{"compound": "amorphous InGaO_x (In/Ga = 1/5)", "system": "O atom (neighbours Ga at 1.89 Å (which has 4 O), Ga at 1.95 Å (5 O), Ga at 2.13 Å (5 O), In at 2.64 Å (6 O); 1.8 Å from the defect) at an O vacancy (charge +2; the missing O was bonded to 3 Ga; nearest metals Ga at 1.9 Å, Ga at 1.9 Å, Ga at 2.0 Å, Ga at 3.5 Å and Ga at 3.6 Å), broadening of 1 eV, energy axis shifted so the ZnO peak matches experiment", "method": "LAK with a full core hole on r2SCAN geometries", "remark": "not checked against measurements; a learned potential made the glass", "peak cross-section of the O K-edge absorption (1st of 3 peaks) [Mb]": 1.53, "peak cross-section of the O K-edge absorption (2nd of 3 peaks) [Mb]": 0.75, "peak cross-section of the O K-edge absorption (3rd of 3 peaks) [Mb]": 0.36}
{"compound": "amorphous In-Ga oxide (In:Ga = 2:1)", "system": "O atom (neighbours Ga at 1.93 Å (which has 6 O), Ga at 2.02 Å (5 O), In at 2.22 Å (6 O), In at 2.23 Å (6 O); 3.0 Å from the defect) at an O vacancy (charge +2; the missing O was bonded to 2 In and 1 Ga; nearest metals Ga at 2.0 Å, In at 2.2 Å, In at 2.6 Å, In at 3.0 Å and Ga at 3.4 Å), 1 eV broadening, energy scale calibrated to ZnO's measured peak", "method": "LAK with a full core hole on r2SCAN geometries", "remark": "not checked against measurements; a learned potential made the glass", "peak cross-section of the O K-edge absorption (1st of 3 peaks) [Mb]": 0.73, "peak cross-section of the O K-edge absorption (2nd of 3 peaks) [Mb]": 0.75, "peak cross-section of the O K-edge absorption (3rd of 3 peaks) [Mb]": 1.08}
{"compound": "amorphous In-Ga-Zn oxide (In:Ga:Zn = 1:3:6)", "system": "O atom (of a hydroxyl; neighbours Ga at 1.93 Å (which has 4 O), Ga at 1.98 Å (4 O); H at 0.975 Å; 0.98 Å from the defect) at interstitial H (charge +1; as a hydroxyl; nearest metals Ga at 2.4 Å, Ga at 2.5 Å, Zn at 2.8 Å, In at 3.4 Å and Zn at 3.5 Å), 1 eV broadening, energy scale calibrated to ZnO's measured peak", "method": "LAK with a full core hole on r2SCAN geometries", "remark": "not checked against measurements; a learned potential made the glass", "peak cross-section of the O K-edge absorption (1st of 3 peaks) [Mb]": 2.00, "peak cross-section of the O K-edge absorption (2nd of 3 peaks) [Mb]": 0.78, "peak cross-section of the O K-edge absorption (3rd of 3 peaks) [Mb]": 0.49}
{"compound": "amorphous phase of In-Ga-Zn-O with 1:2:1 cation stoichiometry", "system": "O atom (neighbours Zn at 1.94 Å (which has 4 O), Ga at 1.98 Å (5 O), Zn at 2.08 Å (4 O), Ga at 2.15 Å (5 O); 2.52 Å from the defect) at an O vacancy (charge +2; the missing O was bonded to 1 In and 2 Zn; nearest metals Zn at 2.0 Å, In at 2.0 Å, Zn at 2.1 Å, Ga at 3.5 Å and In at 3.7 Å), broadening of 1 eV, energy axis shifted so the ZnO peak matches experiment", "method": "r2SCAN with a full core hole", "remark": "not checked against measurements; a learned potential made the glass; includes a lasting rearrangement of the glass", "peak cross-section of the O K-edge absorption (1st of 2 peaks) [Mb]": 1.43, "peak cross-section of the O K-edge absorption (2nd of 2 peaks) [Mb]": 0.68}
{"compound": "amorphous InGaO_x (In/Ga = 1/2)", "system": "mean spectrum of 8 random O atoms, non-defective cell, melt-quench realization 5, spectrum broadened by 1 eV, photon energies calibrated using the experimental ZnO peak", "method": "LAK with a full core hole on r2SCAN geometries", "remark": "not checked against measurements; a learned potential made the glass", "peak cross-section of the O K-edge absorption (the only peak) [Mb]": 0.98}
{"compound": "amorphous phase of In-Ga-Zn-O with 1:4:1 cation stoichiometry", "system": "O atom (neighbours Ga at 1.87 Å (which has 4 O), Zn at 1.89 Å (4 O), Ga at 1.90 Å (5 O)), non-defective cell, melt-quench realization 5, spectrum broadened by 1 eV, photon energies calibrated using the experimental ZnO peak", "method": "r2SCAN with half a core hole", "remark": "not checked against measurements; a learned potential made the glass", "peak cross-section of the O K-edge absorption (the only peak) [Mb]": 1.28}
{"compound": "amorphous GaZnO_x (Ga/Zn = 1/1)", "system": "O atom (neighbours Ga at 1.83 Å (which has 4 O), Ga at 1.90 Å (4 O), Zn at 1.98 Å (4 O); 3.75 Å from the defect) at an O vacancy (charge 0; the missing O was bonded to 2 Ga and 2 Zn; nearest metals Ga at 1.2 Å, Ga at 1.6 Å, Zn at 2.4 Å, Zn at 2.4 Å and Zn at 3.4 Å), broadening of 1 eV, energy axis shifted so the ZnO peak matches experiment", "method": "r2SCAN with a full core hole", "remark": "not checked against measurements; a learned potential made the glass", "peak cross-section of the O K-edge absorption (1st of 3 peaks) [Mb]": 0.97, "peak cross-section of the O K-edge absorption (2nd of 3 peaks) [Mb]": 1.08, "peak cross-section of the O K-edge absorption (3rd of 3 peaks) [Mb]": 0.42}
{"compound": "amorphous phase of In-Ga-Zn-O with 5:1:3 cation stoichiometry", "system": "O atom (neighbours Zn at 1.95 Å (which has 4 O), In at 2.10 Å (5 O), In at 2.20 Å (5 O), In at 2.37 Å (6 O); 1.8 Å from the defect) at an O vacancy (charge +2; the missing O was bonded to 2 In and 2 Zn; nearest metals Zn at 1.8 Å, Zn at 2.0 Å, In at 2.4 Å, In at 2.4 Å and Ga at 3.1 Å), broadening of 1 eV, energy axis shifted so the ZnO peak matches experiment", "method": "r2SCAN with a full core hole", "remark": "not checked against measurements; a learned potential made the glass; includes a lasting rearrangement of the glass", "peak cross-section of the O K-edge absorption (1st of 3 peaks) [Mb]": 0.97, "peak cross-section of the O K-edge absorption (2nd of 3 peaks) [Mb]": 0.89, "peak cross-section of the O K-edge absorption (3rd of 3 peaks) [Mb]": 0.43}
{"compound": "amorphous In-Ga-Zn oxide (In:Ga:Zn = 3:2:1)", "system": "O atom (of a hydroxyl; neighbours Ga at 2.02 Å (which has 5 O), In at 2.17 Å (6 O), In at 2.21 Å (6 O); H at 0.994 Å; 0.99 Å from the defect) at interstitial H (charge +1; as a hydroxyl; nearest metals Ga at 2.4 Å, Ga at 2.6 Å, Ga at 2.6 Å, In at 2.6 Å and In at 2.9 Å), 1 eV broadening, energy scale calibrated to ZnO's measured peak", "method": "r2SCAN with half a core hole", "remark": "not checked against measurements; a learned potential made the glass", "peak cross-section of the O K-edge absorption (1st of 4 peaks) [Mb]": 0.90, "peak cross-section of the O K-edge absorption (2nd of 4 peaks) [Mb]": 0.81, "peak cross-section of the O K-edge absorption (3rd of 4 peaks) [Mb]": 1.06, "peak cross-section of the O K-edge absorption (4th of 4 peaks) [Mb]": 1.14}
{"compound": "amorphous In-Ga-Zn oxide (In:Ga:Zn = 3:1:1)", "system": "O atom (neighbours Zn at 1.84 Å (which has 4 O), Zn at 1.89 Å (4 O), In at 2.09 Å (6 O)), defect-free, quenched sample 5, 1 eV broadening, energy scale calibrated to ZnO's measured peak", "method": "r2SCAN with a full core hole", "remark": "not checked against measurements; a learned potential made the glass", "peak cross-section of the O K-edge absorption (1st of 3 peaks) [Mb]": 1.16, "peak cross-section of the O K-edge absorption (2nd of 3 peaks) [Mb]": 0.48, "peak cross-section of the O K-edge absorption (3rd of 3 peaks) [Mb]": 0.40}
{"compound": "low-density non-crystalline InGaZnO4 (mass density 5.53 g/cm³)", "system": "O atom (neighbours Ga at 1.90 Å (which has 4 O), Ga at 1.94 Å (5 O), Zn at 2.12 Å (5 O), In at 2.17 Å (6 O)), non-defective cell, melt-quench realization 5, spectrum broadened by 1 eV, photon energies calibrated using the experimental ZnO peak", "method": "r2SCAN with half a core hole", "remark": "not checked against measurements; a learned potential made the glass", "peak cross-section of the O K-edge absorption (1st of 3 peaks) [Mb]": 1.26, "peak cross-section of the O K-edge absorption (2nd of 3 peaks) [Mb]": 0.69, "peak cross-section of the O K-edge absorption (3rd of 3 peaks) [Mb]": 0.68}
{"compound": "amorphous phase of In-Ga-Zn-O with 1:3:2 cation stoichiometry", "system": "O atom (neighbours Ga at 1.86 Å (which has 4 O), Zn at 2.03 Å (4 O), Zn at 2.11 Å (4 O), In at 2.27 Å (6 O)), non-defective cell, melt-quench realization 8, spectrum broadened by 1 eV, photon energies calibrated using the experimental ZnO peak", "method": "r2SCAN with a full core hole", "remark": "not checked against measurements; a learned potential made the glass", "peak cross-section of the O K-edge absorption (1st of 2 peaks) [Mb]": 1.57, "peak cross-section of the O K-edge absorption (2nd of 2 peaks) [Mb]": 0.39}
{"compound": "amorphous InZnO_x (In/Zn = 5/1)", "system": "O atom (neighbours In at 2.04 Å (which has 5 O), In at 2.07 Å (6 O), In at 2.11 Å (5 O)), defect-free, quenched sample 5, rearranged to a lower-energy structure, broadened by 1 eV, energy axis aligned to the experimental ZnO peak", "method": "r2SCAN with a full core hole", "remark": "not checked against measurements; a learned potential made the glass", "peak cross-section of the O K-edge absorption (1st of 4 peaks) [Mb]": 0.80, "peak cross-section of the O K-edge absorption (2nd of 4 peaks) [Mb]": 0.62, "peak cross-section of the O K-edge absorption (3rd of 4 peaks) [Mb]": 0.59, "peak cross-section of the O K-edge absorption (4th of 4 peaks) [Mb]": 0.56}
{"compound": "amorphous In2O3", "system": "O atom (neighbours In at 2.07 Å (which has 5 O), In at 2.15 Å (5 O), In at 2.21 Å (6 O), In at 2.30 Å (6 O)), defect-free, quenched sample 5, 1 eV broadening, energy scale calibrated to ZnO's measured peak", "method": "LAK with a full core hole on r2SCAN geometries", "remark": "not checked against measurements; a learned potential made the glass", "peak cross-section of the O K-edge absorption (1st of 3 peaks) [Mb]": 0.92, "peak cross-section of the O K-edge absorption (2nd of 3 peaks) [Mb]": 0.59, "peak cross-section of the O K-edge absorption (3rd of 3 peaks) [Mb]": 0.63}
{"compound": "amorphous InZnO_x (In/Zn = 2/1)", "system": "O atom (of a hydroxyl; neighbours In at 2.18 Å (which has 5 O), In at 2.30 Å (6 O), In at 2.63 Å (6 O); H at 0.978 Å; 0.98 Å from the defect) at interstitial H (charge +1; as a hydroxyl; nearest metals Zn at 2.7 Å, In at 2.7 Å, In at 2.9 Å, Zn at 3.0 Å and In at 3.2 Å), broadening of 1 eV, energy axis shifted so the ZnO peak matches experiment", "method": "r2SCAN with half a core hole", "remark": "not checked against measurements; a learned potential made the glass", "peak cross-section of the O K-edge absorption (1st of 2 peaks) [Mb]": 0.77, "peak cross-section of the O K-edge absorption (2nd of 2 peaks) [Mb]": 1.46}
{"compound": "amorphous Ga2O3", "system": "O atom (neighbours Ga at 1.81 Å (which has 4 O), Ga at 1.89 Å (5 O), Ga at 2.19 Å (5 O)), defect-free, quenched sample 6, 1 eV broadening, energy scale calibrated to ZnO's measured peak", "method": "LAK with a full core hole on r2SCAN geometries", "remark": "not checked against measurements; a learned potential made the glass", "peak cross-section of the O K-edge absorption (1st of 3 peaks) [Mb]": 0.91, "peak cross-section of the O K-edge absorption (2nd of 3 peaks) [Mb]": 0.69, "peak cross-section of the O K-edge absorption (3rd of 3 peaks) [Mb]": 0.76}
{"compound": "amorphous phase of In-Ga-Zn-O with 10:1:1 cation stoichiometry", "system": "O atom (neighbours In at 2.13 Å (which has 4 O), In at 2.21 Å (5 O), In at 2.38 Å (6 O), In at 2.40 Å (5 O); 2.5 Å from the defect) at an O vacancy (charge +2; the missing O was bonded to 4 In; nearest metals In at 2.3 Å, In at 2.5 Å, In at 2.5 Å, In at 3.1 Å and In at 3.6 Å), broadening of 1 eV, energy axis shifted so the ZnO peak matches experiment", "method": "r2SCAN with half a core hole", "remark": "not checked against measurements; a learned potential made the glass", "peak cross-section of the O K-edge absorption (1st of 3 peaks) [Mb]": 1.05, "peak cross-section of the O K-edge absorption (2nd of 3 peaks) [Mb]": 1.00, "peak cross-section of the O K-edge absorption (3rd of 3 peaks) [Mb]": 0.93}
{"compound": "amorphous In-Zn oxide (In:Zn = 1:2)", "system": "O atom (neighbours Zn at 2.01 Å (which has 5 O), Zn at 2.03 Å (4 O), Zn at 2.12 Å (4 O), In at 2.13 Å (6 O)), defect-free, quenched sample 7, 1 eV broadening, energy scale calibrated to ZnO's measured peak", "method": "r2SCAN with half a core hole", "remark": "not checked against measurements; a learned potential made the glass", "peak cross-section of the O K-edge absorption (1st of 3 peaks) [Mb]": 1.32, "peak cross-section of the O K-edge absorption (2nd of 3 peaks) [Mb]": 1.00, "peak cross-section of the O K-edge absorption (3rd of 3 peaks) [Mb]": 0.71}
{"compound": "amorphous GaZnO_x (Ga/Zn = 1/2)", "system": "O atom (neighbours Ga at 1.86 Å (which has 5 O), Zn at 1.95 Å (4 O), Zn at 1.97 Å (4 O), Zn at 2.05 Å (4 O)), non-defective cell, melt-quench realization 6, spectrum broadened by 1 eV, photon energies calibrated using the experimental ZnO peak", "method": "LAK with a full core hole on r2SCAN geometries", "remark": "not checked against measurements; a learned potential made the glass", "peak cross-section of the O K-edge absorption (1st of 2 peaks) [Mb]": 1.73, "peak cross-section of the O K-edge absorption (2nd of 2 peaks) [Mb]": 0.56}
{"compound": "amorphous phase of In-Ga-Zn-O with 5:1:6 cation stoichiometry", "system": "O atom (neighbours Zn at 1.94 Å (which has 3 O), Zn at 1.98 Å (4 O), Zn at 1.98 Å (4 O), In at 2.16 Å (5 O); 3.17 Å from the defect) at an O vacancy (charge +2; the missing O was bonded to 1 In and 2 Zn; nearest metals In at 2.2 Å, Zn at 2.7 Å, Zn at 2.8 Å, Zn at 2.8 Å and Zn at 3.0 Å), broadening of 1 eV, energy axis shifted so the ZnO peak matches experiment", "method": "r2SCAN with half a core hole", "remark": "not checked against measurements; a learned potential made the glass; includes a lasting rearrangement of the glass", "peak cross-section of the O K-edge absorption (1st of 2 peaks) [Mb]": 1.05, "peak cross-section of the O K-edge absorption (2nd of 2 peaks) [Mb]": 1.05}
{"compound": "amorphous InGaO_x (In/Ga = 3/1)", "system": "O atom (neighbours Ga at 1.93 Å (which has 6 O), Ga at 1.98 Å (5 O), In at 2.24 Å (6 O), In at 2.27 Å (6 O)), non-defective cell, melt-quench realization 8, spectrum broadened by 1 eV, photon energies calibrated using the experimental ZnO peak", "method": "r2SCAN with a full core hole", "remark": "not checked against measurements; a learned potential made the glass", "peak cross-section of the O K-edge absorption (1st of 3 peaks) [Mb]": 1.11, "peak cross-section of the O K-edge absorption (2nd of 3 peaks) [Mb]": 0.80, "peak cross-section of the O K-edge absorption (3rd of 3 peaks) [Mb]": 0.84}
{"compound": "amorphous phase of In-Ga-Zn-O with 2:1:3 cation stoichiometry", "system": "O atom (neighbours Ga at 1.91 Å (which has 4 O), Zn at 2.02 Å (4 O), Zn at 2.07 Å (4 O), In at 2.21 Å (6 O)), non-defective cell, melt-quench realization 3, spectrum broadened by 1 eV, photon energies calibrated using the experimental ZnO peak", "method": "LAK with a full core hole on r2SCAN geometries", "remark": "not checked against measurements; a learned potential made the glass", "peak cross-section of the O K-edge absorption (1st of 2 peaks) [Mb]": 1.24, "peak cross-section of the O K-edge absorption (2nd of 2 peaks) [Mb]": 0.96}
{"compound": "amorphous phase of In-Ga-Zn-O with 2:1:2 cation stoichiometry", "system": "O atom (neighbours Zn at 2.01 Å (which has 4 O), Ga at 2.17 Å (5 O), In at 2.18 Å (6 O), In at 2.27 Å (6 O)), non-defective cell, melt-quench realization 5, spectrum broadened by 1 eV, photon energies calibrated using the experimental ZnO peak", "method": "LAK with a full core hole on r2SCAN geometries", "remark": "not checked against measurements; a learned potential made the glass", "peak cross-section of the O K-edge absorption (1st of 3 peaks) [Mb]": 1.10, "peak cross-section of the O K-edge absorption (2nd of 3 peaks) [Mb]": 0.67, "peak cross-section of the O K-edge absorption (3rd of 3 peaks) [Mb]": 0.30}
{"compound": "amorphous In-Ga-Zn oxide (In:Ga:Zn = 3:1:2)", "system": "O atom (neighbours Zn at 1.95 Å (which has 4 O), In at 2.06 Å (6 O), In at 2.08 Å (5 O)), defect-free, quenched sample 7, 1 eV broadening, energy scale calibrated to ZnO's measured peak", "method": "LAK with a full core hole on r2SCAN geometries", "remark": "not checked against measurements; a learned potential made the glass", "peak cross-section of the O K-edge absorption (1st of 4 peaks) [Mb]": 0.84, "peak cross-section of the O K-edge absorption (2nd of 4 peaks) [Mb]": 0.67, "peak cross-section of the O K-edge absorption (3rd of 4 peaks) [Mb]": 0.58, "peak cross-section of the O K-edge absorption (4th of 4 peaks) [Mb]": 0.42}